Calculated properties

Pt3Cd (Pm-3m), (111) surface, 4.6 Å film
functional: r²SCAN
DOS near EF (about ±0.2 eV): 1.043 states/eV per atom

ZrN (P63/mmc), (10-10) surface, 8.2 Å film
functional: LDA
DOS near EF (about ±0.2 eV): 0.387 states/eV per atom

intermetallic VNi2, thin (001)-oriented layer, approximately 8 Å thick, with Pt on the outermost Ni sites
functional: r²SCAN
DOS near EF (about ±0.2 eV): 1.020 states/eV per atom

ZrC, (110) film, about 8 Å thick, with Ti for the outermost Zr
functional: r2SCAN+SOC
DOS near EF (about ±0.2 eV): 0.545 states/eV per atom

Ag(0001) surface (R-3m, #166), t_film = 14.2 Å
functional: vdW-DF-cx
DOS near EF (about ±0.2 eV): 0.294 states/eV per atom

rhombohedral Bi (R-3m)
functional: AM05
remark: doubtful: the k-mesh, or the interpolation on it, may be too coarse
DOS near EF (about ±0.2 eV): 0.047 states/eV per atom

ThSb, (001) film, about 13 Å thick, with Sn for the outermost Sb
functional: rev-vdW-DF2
DOS near EF (about ±0.2 eV): 0.736 states/eV per atom

hexagonal B2Mg
functional: PBE+D3(BJ)
DOS near EF (about ±0.2 eV): 0.233 states/eV per atom
Fermi velocity averaged over the Fermi surface: 8.301 10⁵ m/s

intermetallic ScAg2, thin (001)-oriented layer, approximately 14 Å thick
functional: PW91
DOS near EF (about ±0.2 eV): 0.731 states/eV per atom

hafnium titanium nitride HfTiN (Pmn2_1, #31), (110) facet, t_film = 8.0 Å
functional: GGA-PBE
DOS near EF (about ±0.2 eV): 1.038 states/eV per atom

CoNi2Al3 (P4/mmm)
functional: GGA-PBEsol
DOS near EF (about ±0.2 eV): 0.487 states/eV per atom

1T-NbS2
functional: r²SCAN
DOS near EF (about ±0.2 eV): 0.528 states/eV per atom
Fermi velocity averaged over the Fermi surface: 4.953 10⁵ m/s

ordered WGe0.5Si1.5(001) surface (Imma, #74), t_film = 8.0 Å
functional: GGA-PBE
DOS near EF (about ±0.2 eV): 0.467 states/eV per atom

TiNbCN (P4/mmm), (110) surface, 8.7 Å film
functional: GGA-PBE
DOS near EF (about ±0.2 eV): 0.404 states/eV per atom

intermetallic BaAl4 (I4/mmm, #139)
functional: r²SCAN
DOS near EF (about ±0.2 eV): 0.243 states/eV per atom

intermetallic W4Mo3(110) surface (I4/mmm, #139), t_film = 8.9 Å
functional: r²SCAN
remark: doubtful
DOS near EF (about ±0.2 eV): 0.767 states/eV per atom

NaBi, (110) film, about 7 Å thick ({100} on the underlying cubic axes)
functional: LDA
DOS near EF (about ±0.2 eV): 0.925 states/eV per atom

Pd2GeSi (Pmn21)
functional: rev-vdW-DF2
DOS near EF (about ±0.2 eV): 0.259 states/eV per atom

L12 AuCu3(111) surface (Pm-3m, #221), t_film = 8.6 Å
functional: LDA
DOS near EF (about ±0.2 eV): 0.299 states/eV per atom

ZrWTe8 (P422), (100) surface, 13.0 Å film
functional: GGA-PBEsol
DOS near EF (about ±0.2 eV): 0.590 states/eV per atom

Fe2O3 (R-3c)
functional: LDA
DOS near EF (about ±0.2 eV): 0.801 states/eV per atom
DOS spin polarization near EF: -97.44 %
largest on-site spin moment: 0.932 μ_B
observed: Fe2O3 (hematite, R-3c): ordered moment = 4.9 μB (for Fe, bulk)

lanthanum iron platinum silicide LaFePtSi2 (I-4m2, #119), (100) facet, t_film = 6.1 Å
functional: GGA-PBE
remark: doubtful
DOS near EF (about ±0.2 eV): 0.966 states/eV per atom

hafnium zirconium nitride HfZrN (Pmn2_1, #31), (100) facet, t_film = 8.1 Å
functional: r²SCAN
DOS near EF (about ±0.2 eV): 0.709 states/eV per atom

rock-salt NTi (Fm-3m, #225)
functional: rev-vdW-DF2
DOS near EF (about ±0.2 eV): 0.412 states/eV per atom
Fermi velocity averaged over the Fermi surface: 7.159 10⁵ m/s

intermetallic TiCoNiAl(110) surface (P4mm, #99), t_film = 4.2 Å
functional: GGA-PBE
DOS near EF (about ±0.2 eV): 0.732 states/eV per atom

intermetallic TaNiAl2(100) surface (I-4m2, #119), t_film = 9.4 Å
functional: LDA
DOS near EF (about ±0.2 eV): 0.725 states/eV per atom

HfSeTe (P3m1), sheet, 1 layer
functional: vdW-DF-cx
DOS near EF (about ±0.2 eV): 0.226 states/eV per atom

vanadium titanium germanide VTiGe2 (Immm, #71), (100) facet, t_film = 3.6 Å
functional: GGA-PBE
DOS near EF (about ±0.2 eV): 1.363 states/eV per atom

YNi2Si2 (I4/mmm), (100) surface, 6.0 Å film
functional: r²SCAN
DOS near EF (about ±0.2 eV): 0.630 states/eV per atom

ordered Hf0.5Ti0.5Ge0.5Si1.5(100) surface (C2, #5), t_film = 4.3 Å
functional: r²SCAN
DOS near EF (about ±0.2 eV): 0.529 states/eV per atom

CeLaTe6 (Amm2), sheet, 1 layer
functional: r²SCAN
remark: doubtful
DOS near EF (about ±0.2 eV): 0.377 states/eV per atom
DOS spin polarization near EF: 46.88 %

body-centered cubic Nb(111) surface, t_film = 7.6 Å
functional: r²SCAN
DOS near EF (about ±0.2 eV): 1.017 states/eV per atom